[rVV10] OsS₂I₁₂ (C2/m, monoclinic) (remark: without LO-TO splitting): highest zone-center phonon frequency = 285 cm-1